When substitutional lithium on the magnesium site (LiMg) in Zn4MgS4Se [Imm2] (1 out of 5) is calculated with SevenNet-l3i5 (machine-learned potential), the substitution energy is 0.90 eV.
We ran DFT (r2SCAN) on Cu substituting for Rh in Ir3Rh2 [I4/mmm] (1 in 10) and found that its substitution energy is 0.47 eV.
When O substituting for C in TiTa2C2 [C2/c] (1 in 12) is calculated with MACE-MPA-0 (machine-learned potential), the substitution energy is -1.98 eV.
We ran PET-OMat-S+D3(BJ) (machine-learned potential) on substitutional potassium on the cesium site (KCs) (8-fold site) in MnCs3H5 [I4/mcm] (1 out of 12) and found that its substitution energy is 0.09 eV.
When substitutional arsenic on the selenium site (AsSe) (site 2 of 3) in ordered InSe0.5S0.5 [P3m1] (1 out of 9) is calculated with DFT (LDA) (remark: doubtful: it includes the strain energy of another functional's geometry), the substitution energy is 1.78 eV.
When substitutional aluminum on the lead site (AlPb) (next to 2 S and 4 Te) in Pb6SSeTe4 [P1] (1 out of 18) is calculated with DFT (LDA) (remark: doubtful: it includes the strain energy of another functional's geometry), the substitution energy is -0.03 eV.
We ran r2SCAN+rVV10 on substitutional tellurium on the tungsten site (TeW) in W2Ba3O9 [R-3c] (1 out of 4) and found that its substitution energy is 5.09 eV.
When As substituting for Se (site 4 of 4) in Mo3ReSe8 [Imm2] (1 in 16) is calculated with DFT (r2SCAN) (remark: doubtful: it includes the strain energy of another functional's geometry), the substitution energy is 0.04 eV.